First-principles data

[PET-OMat-S (machine-learned potential)] MoRb2Br5I (I4mm, No. 107), neutral point defect V_Mo, 36-atom simulation cell, with respect to the elemental phases: E_form = 2.59 eV
[r²SCAN] BiSc4Te3 (I4/mmm, No. 139): a-axis lattice constant = 5.915 Å, c-axis lattice parameter = 11.84 Å